First-principles data

With r2SCAN+rVV10 on r2SCAN geometries, we obtain for one extra Cu atom in phosphosilicate glass whose P:Si atomic ratio is 1:8 (q = -1, EF = Eg/2 above the VBM, average of the lowest-energy sites of all cells) (remark: not checked against measurements; the glass is a bond-switching model) a solution energy (against bulk Cu) of 2.78 eV and a solution energy (against a free Cu atom) of -1.35 eV.
With PBEsol on rescaled r2SCAN geometries, we obtain for S trapped at a vacancy of Ir in IrAl (space group Pm-3m) (S next to 8 Al and 1 Ir, including the vacancy's formation, S taken from H2S with release of H2, removed Ir referred to the pure element) (remark: not checked against measurements; the real crystal is probably full of vacancies, unlike this ideal one) a solution energy (without zero-point energy) of 3.41 eV and a solution energy (with zero-point energy from r2SCAN) of 3.31 eV.